{"formula": "tetragonal rubidium tetrafluorozincate (Rb2ZnF4)", "sg": "I4/mmm", "case": "with the lattice vectors of Rb2CdF4", "xc": "AM05", "remark": "without LO-TO splitting", "highest zone-center phonon [cm⁻¹]": 391}
{"formula": "L12 PtAu3", "sg": "Pm-3m", "xc": "PET-MAD-S 1.6 (machine-learned potential)", "remark": "without LO-TO splitting", "highest zone-center phonon [cm⁻¹]": 146}
{"formula": "tetragonal tetrapalladium sulfide (Pd4S)", "sg": "P-421c", "case": "+2% uniaxial deformation along [110]", "xc": "SevenNet-l3i5 (machine-learned potential)", "remark": "without LO-TO splitting", "highest zone-center phonon [cm⁻¹]": 266}
{"formula": "In5AlAs3Bi3", "sg": "P3m1", "case": "on the lattice of In5AlAs3Sb3", "xc": "PBEsol", "remark": "without LO-TO splitting", "highest zone-center phonon [cm⁻¹]": 353}
{"formula": "Hg3NI3", "sg": "Pm", "xc": "r2SCAN", "remark": "without LO-TO splitting", "highest zone-center phonon [cm⁻¹]": 522}
{"formula": "trigonal Cs3NaMoWO8", "sg": "P3m1", "case": "-1% (0001) biaxial strain", "xc": "PBEsol", "remark": "without LO-TO splitting", "highest zone-center phonon [cm⁻¹]": 926}
{"formula": "enargite Cu3AsS4", "case": "+1% biaxial strain parallel to (100), zero out-of-plane strain", "xc": "PBEsol", "remark": "without LO-TO splitting", "highest zone-center phonon [cm⁻¹]": 332}
{"formula": "MgRuCuSn", "sg": "F-43m", "xc": "rev-vdW-DF2", "remark": "without LO-TO splitting", "highest zone-center phonon [cm⁻¹]": 270}